Simulation summary

compound, symmetry, system, method, EA [eV]
HgCd4Se2Te3(010), #160, t_film = 4.5 Å, HSE, 3.4